Calculated properties

We ran PBEsol on HSE06 geometries on rhenium replacing zinc (ReZn) in wurtzite ZnO (charge +2, spin 3/2, about Cs symmetry, nucleus: O with 1 Re at 1.92 Å and 3 Zn at 2.03 to 2.15 Å, 1.92 Å from the atom with the most spin) (remark: another electronic state than HSE06's) and found that its ¹⁷O hyperfine coupling (A_xx + A_yy + A_zz)/3 is -1.80 MHz, its ¹⁷O anisotropic hfi parameter (A∥ − a)/2 is -4.05 MHz, its quadrupolar coupling constant χ of oxygen-17 is 2.66 MHz and its atomic spin population (Voronoi partitioning) is 0.121 electrons. We ran r2SCAN+rVV10 on ZnEt2 adsorbed on GaN(10-10), with one NH2 on each top Ga and one H on each top N (coverage 1.01 × 10¹⁴ cm⁻², molecular state) and found that its adsorption-induced deformation energy of the surface is 0.72 eV, its E(adsorbate in adsorbed geometry) − E(relaxed free adsorbate) is 0.55 eV, its ΔE_int of the deformed adsorbate and slab is -2.14 eV and its nonlocal dispersion contribution to the adsorption energy is -0.47 eV.